| formula | system | functional | remark | result |
|---|---|---|---|---|
| slab model of the monoclinic HfO2 (001) surface (P21/c, free-standing, 6 cation layers) | with 2 × (O replaced by 2 F) on each face per 26 Å² cell | r2SCAN+rVV10 | not checked against measurements | surface energy (mean of both faces, relative to the crystal and free HF and H2O at 0 K) -0.94 J/m²; energy relative to the bulk monoclinic (P21/c) phase and free HF and H2O at 0 K -257.8 meV per cation; energy change from the bare film (per O replaced by 2 F, taking up HF and giving off H2O, negative if favorable) -2.446 eV; magnitude of the difference between its faces' vacuum levels 0.00 eV; change in ionisation energy from the bare film (from the bulk band edge, mean of both faces) 1.71 eV |
| substrate-free Hf0.5Zr0.5O2 film 8 cation layers thick, cut parallel to the (100) plane of the tetragonal P42/nmc crystal | indexed on a 3.6 × 3.6 × 5.2 Å cell, Hf and Zr in alternate planes, with 2 H2O taken up on each face per 37 Å² cell | LDA on r2SCAN+rVV10 geometries | the same calculation in r2SCAN+rVV10 missed its lab check | surface energy (mean of both faces, relative to the crystal and free H2O at 0 K) 0.02 J/m² |